At the HSE06 ΔSCF on r2SCAN geometries level, a complex of Ti incorporated on the Hf sublattice and Y incorporated on the Hf sublattice in monoclinic HfO2 (No. 14) (charge -1, atom: Y with 7 O at 2.16 to 2.35 Å, part of the defect) (remark: such values missed their lab check, which had only other elements) shows a ΔEB(Y 3d) relative to Y_Hf (q = -1) of 0.20 eV.